DFT results

Cs3Eu4Cl12 (space group Im-3), 151Eu Mössbauer resonance by r2SCAN+rVV10 -> Eu isomer shift relative to EuF3 -10.0 mm/s, electric quadrupole interaction parameter eQV_zz for europium 5.31 mm/s, electric field gradient V_zz at Eu 4.23 ×10²¹ V/m², EFG asymmetry parameter η at the Eu site 0.00
YCo2Sb2 (space group P4/nmm) by r²SCAN -> magnetic moment per atom 0.16 μB per atom